r2SCAN+rVV10 on r2SCAN geometries gives one impact of a neutral 25 eV Kr atom on uncovered (-111) face of HfO$_{2}$ in the monoclinic phase (normal incidence, impact line 0.80 Å from an O atom 1.2 Å below the top and 1.59 Å from a Hf atom 1.2 Å below the top, slab at 0 K, at peak force on the projectile) (remark: not checked against measurements; one trajectory, not a mean) an E$_{pot}$ relative to the resting slab plus the isolated projectile of 12.03 eV.